Computed values

At the r2SCAN meta-GGA level, the (0001) surface of DyMgIn (space group P-62m) (ending in Mg3In2 over Dy3In and, on the other side, ending in Dy3In over Mg3In2) shows a mean E_surf of 1.31 J/m^2 and an azimuthally averaged mean surface stress (tensile > 0) of 0.5 N/m.
According to r2SCAN meta-GGA, the (100) surface plane of Ba2IrPtIn4 (space group #38) (terminated by In over BaIr and, on the other side, terminated by In over BaPt) has a mean E_surf of 0.82 J/m^2 and an azimuthally averaged mean surface stress (tensile > 0) of 0.6 N/m.
At the r2SCAN meta-GGA level, the (010) surface plane of ScFe4Si2 (space group #58) (terminated by Fe over Fe and Si and, on the other side, terminated by Sc over Fe) shows a mean E_surf of 2.19 J/m^2 and an azimuthally averaged mean surface stress (tensile > 0) of 0.3 N/m.
According to r2SCAN meta-GGA, the (100) surface plane of Ti2Co (space group #227) (terminated by Ti over 2 Co and, on the other side, terminated by 4 Ti over Ti) has a mean E_surf of 2.26 J/m^2 and an azimuthally averaged mean surface stress (tensile > 0) of 2.0 N/m.
According to r2SCAN+rVV10, the (100) surface plane of BaInP (space group #62) (terminated by In over In and, on the other side, terminated by Ba over P) has a mean E_surf of 0.78 J/m^2 and an azimuthally averaged mean surface stress (tensile > 0) of 0.9 N/m.
According to r2SCAN meta-GGA, the (101) surface plane of BaGa4 (space group #139) (terminated by Ga over Ga and Ga and, on the other side, terminated by Ba over Ga) has a mean E_surf of 0.86 J/m^2 and an azimuthally averaged mean surface stress (tensile > 0) of 1.2 N/m.
According to r2SCAN meta-GGA, the (100) surface plane of NiCoCr4S8 (space group #216) (terminated by Ni over Cr2S4 and, on the other side, terminated by Cr2S4 over Co, Cr2S4 and Ni) has a mean E_surf of 0.78 J/m^2 and an azimuthally averaged mean surface stress (tensile > 0) of 0.1 N/m.
According to r2SCAN meta-GGA, the (11-20) surface of Y3NiAl3Ge2 (space group P-62m) (ending in Al over 2 Y and, on the other side, ending in 2 Al over NiGe2) has a mean E_surf of 1.24 J/m^2 and an azimuthally averaged mean surface stress (tensile > 0) of 0.9 N/m.
At the r2SCAN meta-GGA level, the (111) surface of Hf3NbO (space group Pm-3m) (ending in Hf3Nb over O and, on the other side, ending in O over Hf3Nb) shows a mean E_surf of 2.00 J/m^2 and an azimuthally averaged mean surface stress (tensile > 0) of 2.0 N/m.
According to r2SCAN meta-GGA, the (110) surface plane of CuSnSbS4 (space group #74) (terminated by a half-occupied layer of Cu over SnSbS4) has a mean E_surf of 0.28 J/m^2 and an azimuthally averaged mean surface stress (tensile > 0) of -0.1 N/m.
According to r2SCAN meta-GGA, the (100) surface of Pd2MnIn (space group Fm-3m) (ending in MnIn over 2 Pd and, on the other side, ending in 2 Pd over MnIn) has a mean E_surf of 1.60 J/m^2 and an azimuthally averaged mean surface stress (tensile > 0) of 2.1 N/m.
At the r2SCAN meta-GGA level, the (010) surface plane of Cu2CdGeSe3S (space group #8) (terminated by CuSe over CuSe and, on the other side, terminated by CdGeSeS over CuSe) shows a mean E_surf of 0.51 J/m^2 and an azimuthally averaged mean surface stress (tensile > 0) of 0.6 N/m.
At the r2SCAN meta-GGA level, the (101) surface plane of AgCu2SbSe4 (space group #121) (terminated by Ag over Se and, on the other side, terminated by Se over Cu) shows a mean E_surf of 0.36 J/m^2 and an azimuthally averaged mean surface stress (tensile > 0) of -0.2 N/m.
At the r2SCAN meta-GGA level, the (211) surface of Y4C3 (space group I-43d) (ending in half a plane of Y over Y and C) shows a mean E_surf of 1.52 J/m^2 and an azimuthally averaged mean surface stress (tensile > 0) of 1.6 N/m.
At the r2SCAN meta-GGA level, the (100) surface plane of Pt5SnP (space group #123) (terminated by Pt3P over Pt2Sn and, on the other side, terminated by Pt2Sn over Pt3P) shows a mean E_surf of 1.38 J/m^2 and an azimuthally averaged mean surface stress (tensile > 0) of 2.8 N/m.
At the r2SCAN+rVV10 level, the (001) surface plane of Hg2Cd2ZnTe5 (space group #119) (terminated by a half-occupied layer of Hg over Te and Hg and, on the other side, terminated by a half-occupied layer of Hg over Te and Cd) shows a mean E_surf of 0.23 J/m^2 and an azimuthally averaged mean surface stress (tensile > 0) of 0.3 N/m.
According to r2SCAN meta-GGA, the (110) surface plane of LiIrSn4 (space group #140) (terminated by Sn over LiIr and, on the other side, terminated by 2 Sn over Sn) has a mean E_surf of 0.70 J/m^2 and an azimuthally averaged mean surface stress (tensile > 0) of 1.5 N/m.
At the r2SCAN meta-GGA level, the (101) surface plane of MgRh3 (space group #44) (terminated by MgRh over 2 Rh and, on the other side, terminated by 2 Rh over MgRh) shows a mean E_surf of 1.92 J/m^2 and an azimuthally averaged mean surface stress (tensile > 0) of 1.4 N/m.
At the r2SCAN meta-GGA level, the (101) surface plane of Pd5AgP (space group #123) (terminated by Pd over Pd and Pd and, on the other side, terminated by Pd over Pd and AgP) shows a mean E_surf of 1.43 J/m^2 and an azimuthally averaged mean surface stress (tensile > 0) of 1.6 N/m.
At the r2SCAN meta-GGA level, the (111) surface plane of TbCoC2 (space group #38) (terminated by C over C and Tb and, on the other side, terminated by Co over Tb) shows a mean E_surf of 1.66 J/m^2 and an azimuthally averaged mean surface stress (tensile > 0) of 0.1 N/m.
At the r2SCAN meta-GGA level, the (10-11) surface plane of MoRu3 (space group #187) (terminated by Mo over Ru and, on the other side, terminated by Ru over Ru and Ru) shows a mean E_surf of 3.00 J/m^2 and an azimuthally averaged mean surface stress (tensile > 0) of 3.7 N/m.
According to r2SCAN meta-GGA, the (112) surface plane of CaAg2ZrF8 (space group #82) (terminated by F over F and F and, on the other side, terminated by 3 F over CaAg2ZrF) has a mean E_surf of 0.30 J/m^2 and an azimuthally averaged mean surface stress (tensile > 0) of 0.8 N/m.
At the r2SCAN meta-GGA level, the (311) surface plane of Y2Ru2O7 (space group #227) (terminated by Y (out of Y3Ru) over 1.5 O (out of 2 O), O, 2 O and YRu3O2 and, on the other side, terminated by O over 0.5 O (out of 2 O), Y2Ru (out of Y3Ru) and 2 O) shows a mean E_surf of 1.95 J/m^2 and an azimuthally averaged mean surface stress (tensile > 0) of -0.2 N/m.
At the r2SCAN meta-GGA level, the (110) surface plane of Magnéli phase V7O13 (terminated by O (out of VO3) over V2O2 (out of V3O4) and VO3 and, on the other side, terminated by VO2 (out of V3O4) over VO2 (out of VO3), VO, O, VO2, V, 2 O, O and O) shows a mean E_surf of 0.97 J/m^2 and an azimuthally averaged mean surface stress (tensile > 0) of -1.0 N/m.
According to r2SCAN meta-GGA, the (101) surface plane of HfTi2Pt4Sb4 (space group #121) (terminated by Sb over Pt and, on the other side, terminated by Pt over Sb) has a mean E_surf of 1.40 J/m^2 and an azimuthally averaged mean surface stress (tensile > 0) of 1.2 N/m.
At the r2SCAN meta-GGA level, the (10-10) surface plane of SmIr3B2 (space group #191) (terminated by SmIr over B and, on the other side, terminated by B over 2 Ir) shows a mean E_surf of 2.33 J/m^2 and an azimuthally averaged mean surface stress (tensile > 0) of 1.6 N/m.
At the r2SCAN meta-GGA level, the (10-10) surface plane of CaCu5-type NdPt5 (terminated by a half-occupied layer of Pt over 2 Pt and, on the other side, terminated by a half-occupied layer of Pt over NdPt) shows a mean E_surf of 1.77 J/m^2 and an azimuthally averaged mean surface stress (tensile > 0) of 1.9 N/m.
According to r2SCAN meta-GGA, the (110) surface of Nb21S8 (space group I4/m) (ending in Nb over S and, on the other side, ending in S over Nb and NbS) has a mean E_surf of 1.67 J/m^2 and an azimuthally averaged mean surface stress (tensile > 0) of 2.5 N/m.
According to r2SCAN meta-GGA, the (001) surface plane of CaIrZn3 (space group #129) (terminated by Zn over 2 Ca and Ir and, on the other side, terminated by Zn over Ir) has a mean E_surf of 1.31 J/m^2 and an azimuthally averaged mean surface stress (tensile > 0) of 0.7 N/m.
According to r2SCAN meta-GGA, the (001) surface plane of Zr5Si4 (space group #92) (terminated by a half-occupied layer of Zr over Zr and Si) has a mean E_surf of 2.02 J/m^2 and an azimuthally averaged mean surface stress (tensile > 0) of 1.6 N/m.
According to r2SCAN meta-GGA, the (021) surface plane of beta-WP2 (terminated by a half-occupied layer of P over P and W and, on the other side, terminated by a half-occupied layer of P over P and P) has a mean E_surf of 1.64 J/m^2 and an azimuthally averaged mean surface stress (tensile > 0) of 3.5 N/m.
According to r2SCAN meta-GGA, the (100) surface plane of half-Heusler ScNiBi (space group #216) (terminated by Ni over ScBi and, on the other side, terminated by ScBi over Ni) has a mean E_surf of 1.40 J/m^2 and an azimuthally averaged mean surface stress (tensile > 0) of 0.4 N/m.